Simulation summary

crystal & space group & case & functional & remark & result \\
\hline
silver segregated at the Mo(110)∥Ru(0001) coincidence interface & - & preferred site, one solute per 1.05 nm², interface cell of 15:16 surface cells, relative rotation 24.7°, strain applied to Ru 3% and 0.9% & r²SCAN & an idealized interface, with no sites tried inside the Ru & shortest Ag-Ru distance from the solute 2.57 Å; shortest Ag-Mo distance from the solute 2.70 Å; Bader charge of the Ag solute -0.50 e; Voronoi volume of the Ag solute 16.7 Å³ \\
adsorbed N$_{2}$ on fluorinated bixbyite-phase Y$_{2}$O$_{3}$(111) with a bridging F density of 3.1 nm⁻² & - & molecular adsorption, coverage 0.52 nm⁻² & rev-vdW-DF2//r2SCAN+rVV10 & not checked against measurements & adsorption energy (negative if bound) -0.27 eV \\
the reaction MoO2F2* → MoOF2* + O* on Mo(110) precovered with 10.7 Si per nm² & - & 1.12 nm² cell & rev-vdW-DF2 & the barrier may be too high, as the path starts above the reactants' lowest state & Mo-O distance in the transition state (breaking bond) 2.70 Å; magnitude of the transition state's imaginary frequency (rigid slab) 44 cm-1; net Bader charge on the adsorbate in the transition state -2.20 e; zero-point correction to the forward barrier -0.04 eV \\
clean monoclinic WO$_{3}$(001) substrate after CF$_{2}$ adsorption & - & molecular adsorption, coverage 0.92 nm⁻² & r2SCAN+rVV10 & a self-trapped state could be lower; the gap nearly closes, so it's sensitive to the cell and method & nonlocal dispersion term of the adsorption energy -0.23 eV; zero-point energy change on adsorption 0.15 eV; highest harmonic wavenumber of the adsorbate 1200 cm-1 \\
TaN & Fm-3m & freestanding 2.2-nm-thick (100)-oriented thin film, number of atomic layers: 10, T: 300 K, transport axis: [001] & r²SCAN & not checked against measurements & ballistic conductance per width (Fermi level shifted by -0.2 eV) 27.1 G₀/nm; ballistic conductance per width (Fermi level shifted by -0.1 eV) 26.2 G₀/nm; ballistic conductance per width (Fermi level shifted by +0.1 eV) 24.9 G₀/nm; ballistic conductance per width (Fermi level shifted by +0.2 eV) 25.5 G₀/nm \\
4H-SiC & - & Pd atom occupying a Si lattice site, 4H polytype, charge -2, spin 1, on the hexagonal site of Si, about C3v symmetry, nucleus: C with 3 Si at 1.81 to 1.83 Å and 1 Pd at 2.09 Å, 2.09 Å from the atom with the most spin, mean of 3 alike & r2SCAN on HSE06 geometries & the ground state is unsure; in a test radical the isotropic part was over 25% off the all-electron value & isotropic ¹³C hyperfine coupling a 23.2 MHz; axial ¹³C hyperfine coupling b (A∥ = a + 2b) 10.7 MHz \\
cadmium-doped wurtzite ZnS (33.3% of cation sites) & - & zero external stress, random alloy modelled by one Zn$_{32}$Cd$_{16}$S$_{48}$ SQS & r²SCAN & not checked against measurements & static permittivity perpendicular to c (at fixed strain) 8.58; static permittivity along c (at fixed strain) 9.12; optical permittivity perpendicular to c 5.39; optical permittivity along c 5.49 \\
(100) LiF & - & ligand transfer F* + Htfac → tfac* + HF (tfac = trifluoroacetylacetonate), which hands tfac to a top Li atom (originally bonded to 5 F), 1.18 nm² slab cell & r2SCAN+rVV10 & - & zero-point correction to the adsorption energy before reaction 0 eV \\
amorphous phase of InGaZnO$_{4}$ (3 K/ps quench) & - & O atom (neighbours Ga at 1.84 Å (which has 4 O), In at 2.16 Å (4 O), In at 2.19 Å (6 O), In at 2.44 Å (6 O); 2.66 Å from the defect) at an O vacancy (charge +2; the missing O was bonded to 2 In, 1 Ga and 1 Zn; nearest metals Zn at 2.3 Å, Ga at 2.3 Å, In at 2.4 Å, In at 2.4 Å and Zn at 3.7 Å) & LAK ΔSCF on r2SCAN geometries & not checked against measurements; a learned potential made the glass; without the cell's charged background, about 0.2 eV higher per unit of positive charge & core-level O 1s binding-energy shift (relative to its element's mean in the defect-free film) 0.38 eV \\
BN & F-43m & Cr on B's site, charge -2, spin 5/2, about Td symmetry, nucleus: N with 4 B at 1.53 to 1.58 Å, 4.0 Å from the atom with the most spin, mean of 12 alike & HSE06 & - & principal ¹⁴N hyperfine value (smallest in size) 1.84 MHz; principal ¹⁴N hyperfine value (middle in size) 1.86 MHz; principal ¹⁴N hyperfine value (largest in size) 2.29 MHz; core-polarization part of the isotropic ¹⁴N hyperfine coupling -0.04 MHz \\
a single Ru adatom on Cu(110) under 1.5% of biaxial compression & - & - & RPBE & not checked against measurements & barrier for exchange with a surface atom 0.247 eV \\
amorphous oxide of In and Zn in the atomic ratio 1:5 & - & O atom (bonded to 4 Zn; 3.07 Å from the defect) at an O vacancy (charge 0; the missing O was bonded to 4 Zn; nearest metals Zn at 1.6 Å, Zn at 1.7 Å, Zn at 1.8 Å, Zn at 2.5 Å and In at 3.0 Å) & LAK on r2SCAN geometries & such values missed their lab check; a learned potential made the glass; it may ionize in a larger cell & quadrupole coupling C_Q of ¹⁷O 3.77 MHz \\
reactant complex (RC) for the ligand-exchange reaction NiCl$_{2}$ + SiH$_{2}$I$_{2}$ → NiClI + SiH$_{2}$ClI in the gas phase & - & S = 1 & ωB97X-D3(BJ) & - & entropy at 298 K and 1 bar relative to the separated reactants -141.4 J/(mol K); total Hirshfeld charge on the first reactant's atoms -0.23 e; net spin population on the first reactant's atoms 1.89 \\
Si dangling bond (backed by three Si) with added SH near the interface of nitrided SiO2 on Si(001) & - & in the silicon, 1.4 Å away from interface 1 & HSE06 & one site in one model; the site was built around H, so may be tight; a lower structure may be missing; its depth differs with its charge; not checked against measurements & passivation reaction energy (negative if exothermic) exchanging atoms with orthorhombic S8 and H2 molecules (Fermi level at mid-gap of Si) -1.56 eV; passivation reaction energy (negative if exothermic) from H2S, releasing 1/2 H2 (Fermi level at mid-gap of Si) -1.14 eV \\
reaction Rh(EtCp)(chd)* → Rh(EtCp)* + chd* on Rh(100) & - & chd: 1,3-cyclohexadiene & RPBE//rev-vdW-DF2 & this method puts whole depositions too far uphill & reaction energy (each species adsorbed separately) -2.22 eV \\
amorphous oxide of In and Ga in the atomic ratio 1:1 & - & O atom (bonded to 1 In and 2 Ga at 1.87 to 2.14 Å), undefected host, quenched structure no. 6 & LAK on r2SCAN geometries & such values missed their lab check; a learned potential made the glass & quadrupole coupling C_Q of ¹⁷O 5.51 MHz \\
TiAlN$_{2}$ & I4$_{1}$/amd & Ga hopping between interstitial positions, chemically ordered alloy & PBEsol on r2SCAN geometries & not checked against measurements; a lower, disordered structure isn't counted & migration barrier (along [001]) 0.69 eV; migration barrier (in all three dimensions) 0.87 eV; solution energy at the highest saddle (against bulk Ga) 11.37 eV \\
amorphous oxide of Ga and Zn in the atomic ratio 1:5 & - & Zn atom (bonded to 3 O; to 4 O without the defect; 1.53 Å from the defect) at an O vacancy (charge 0; the missing O was bonded to 1 Ga and 2 Zn; nearest metals Ga at 1.5 Å, Zn at 1.5 Å, Zn at 2.2 Å, Zn at 3.2 Å and Zn at 3.6 Å) & r²SCAN & such values missed their lab check; a learned potential made the glass & quadrupole coupling C_Q of ⁶⁷Zn -12.9 MHz; field-gradient asymmetry η 0.58 \\
Al$_{2}$O$_{3}$ (amorphous, bare surface) & - & surface Al atom (bonded to 2 O, and to F and C of the adsorbate; 0.1 Å above the adsorbate-free surface's top heavy atom) beside reacted CF2 (split into CF (on Al and O) and F (on Al)), adsorbed at an areal density of 0.90/nm² & r2SCAN ΔSCF on r2SCAN+rVV10 geometries & its lab check passed, but had no case like this; one small patch, and a learned potential made the glass; its calibration, in a metal, may not carry over; other products may be lower & core-level Al 2p3/2 binding energy (from the vacuum level of the adsorbate-free surface, calibrated to one measured line) 79.49 eV \\
initially bare rutile GeO2(110), after replacing 8.4 O per nm² by S & - & reaction O(surface) + 1/2 S2(g) → S(surface) + 1/2 O2(g), 1.07 nm² slab cell & RPBE//r2SCAN+rVV10 & not checked against measurements; a rebuilt layer, which a real surface needn't reach; sensitive to the slab's thickness & mean reaction energy (from zero up to this coverage) 1.73 eV \\
H_i near the Al$_{2}$O$_{3}$/4H-SiC(0001) interface & - & 2.5 Å into the 4H-SiC from interface 2, the C face, (000-1), of 4H-SiC against Al2O3, bonded to 1 C + 1 Si at charge +1, bonded to 1 C at charge -1 & HISS & one site in one model; a metastable level in HSE06; the same calculation in HSE06 missed its lab check & transition level above valence band of 4H-SiC (+1/0) 2.33 eV; transition level above valence band of 4H-SiC (0/-1) 2.15 eV \\
gas-phase ion-pair formation e⁻ + SiMe2Ph → SiMePh⁺ + CH3⁻ + e⁻ & - & - & CCSD(T)//ωB97X-D3(BJ) & not checked against measurements & thermochemical threshold energy at 0 K 10.07 eV \\
aqueous-phase scission of the silicon–oxygen bond in SiF$_{3}$-OSi(OH)$_{3}$ (a molecular model for SiO$_{2}$) by the F⁻ ion & - & 2 additional explicit H₂O, etchant at 1 mol L⁻¹, associative reaction path & r2SCAN-D4/SMD//B3LYP-D4 & this method missed its lab check & Gibbs energy barrier at 25 °C (largest rise from the reactants or any minimum reached first) 38.4 kJ/mol; log10 of the Eyring rate per bond in s⁻¹ (25 °C, 1 mol/L of etchant) 6.1 \\
OH-terminated m-HfO$_{2}$(-111) (terminal OH: 2.3 nm⁻², bridging OH: 2.3 nm⁻²) & - & Cl atom (bonded to W, and to Hf of the surface; one of 3 alike) of intact adsorbed WCl6, adsorbed at an areal density of 0.76/nm² & PBEsol ΔSCF on r2SCAN+rVV10 geometries & its lab check passed, but had no case like this; at best metastable, as a reacted form is lower; a bond of the surface opens & core-level Cl 2p3/2 binding energy (from the vacuum level of the adsorbate-free surface, calibrated to one measured line) 203.93 eV \\
dissociation of adsorbed AlH$_{2}$Cl into AlHCl* and H* on Al-terminated NiAl(100) & - & - & RPBE//rev-vdW-DF2 & this method puts whole depositions too far uphill & reaction energy (each species adsorbed separately) -0.21 eV \\
beta-Ga2O3 & C2/m & Li on Ga's site next to S on O's site, in its lowest form at each charge & r²SCAN & not checked against measurements & transition level above valence band (0/-2) 1.62 eV; pressure coefficient of the transition level's height above the valence band (0/-2) 11 meV/GPa; pressure coefficient of the transition level's depth below the conduction band (0/-2) 34 meV/GPa \\
a single Pd adatom at a close-packed step of Au(100) & - & - & transition-state theory on PBEsol with r2SCAN+rVV10's prefactor & the same calculation in r2SCAN+rVV10 missed its lab check on barriers; the prefactor is assumed, and may be tenfold off & rate per path of descending the step by exchange (25 °C) 800 s⁻¹; rate per path of descending the step by exchange (100 °C) 68000 s⁻¹; rate per path of descending the step by exchange (250 °C) 1.1e+07 s⁻¹; rate per path of descending the step by exchange (400 °C) 1.7e+08 s⁻¹ \\
trigonal YOF & - & Er atom occupying an Y lattice site, atoms exchanged with reservoirs of the pure elements & HSE06 & a hybrid suits this metal reservoir poorly; the guest's 4f shell is frozen; not checked against measurements & formation energy with Fermi level in mid gap 0.22 eV; most stable charge with Fermi level in mid gap 0.00 e; formation energy with Fermi level at valence band top (charge 0) 0.22 eV; formation energy with Fermi level at valence band top (charge -1) 6.54 eV; formation energy with Fermi level at valence band top (charge -2) 12.88 eV \\
amorphous In-Ga-Zn-O (In:Ga:Zn = 5:1:6) & - & Zn atom (bonded to 4 O; 2.69 Å from the defect) at interstitial H (charge +1; as a hydroxyl; nearest metals In at 2.6 Å, In at 2.6 Å, Zn at 2.7 Å, Zn at 2.7 Å and In at 3.0 Å) & r²SCAN & not checked against measurements; a learned potential made the glass; without the cell's charged background, about 0.2 eV higher per unit of positive charge; with the core hole its sign may differ & initial-state Zn 1s binding-energy shift (relative to its element's mean in the defect-free film) -0.36 eV; initial-state Zn 1s binding-energy shift (relative to the same atom without the defect) -0.14 eV \\
bilayer of MoSiGeN4 (N-Si-N-Mo-N-Ge-N from the bottom) on WSi2N4 in AbBcBbA CaAbAaC stacking & - & stacking listed bottom to top, anions in uppercase, layers strained to a common in-plane lattice constant & rev-vdW-DF2 & not checked against measurements & energy relative to AbBcBbA BcCaCcB stacking 0.10 meV per unit cell; interlayer spacing between the facing atomic planes 2.996 Å; electrostatic potential step (vacuum above minus below) -719.7 mV; interlayer shear mode of rigid layers 15.8 cm-1; interlayer breathing mode of rigid layers 28.4 cm-1 \\
Ru(0001) with a (2×2) O adlayer at quarter-monolayer coverage in hcp hollows & - & band of the Hf-N stretch of N bonded to two C and Hf (mixed with the rock of CH3 bonded to N; the higher in wavenumber of 2 such; one mode per cell) at the reacting site after the step Hf(NMe2)4 → Hf(NMe2)3* + NMe2*, 1.0 nm² per periodic cell & r2SCAN+rVV10 & the product may have lower forms & mean length of the stretching bonds 2.054 Å; Cartesian force constant between the bond's two atoms (along the bond) 14.4 eV/Å²; share of the named motion in the band 32 % \\
baddeleyite (ZrO$_{2}$) & - & C atom occupying an O lattice site neighboring a Ta atom occupying a Zr lattice site, charge 0, spin 1/2, on the O site with 4 Zr at a mean 2.21 Å, about C1 symmetry, nucleus: Zr with 6 O at 2.04 to 2.31 Å and 1 C at 2.25 Å, 2.25 Å from the atom with the most spin & DD-PBE0 on HSE06 geometries & this charge is never the stable one & net spin on the atom (in its Voronoi cell) 0.028 electrons \\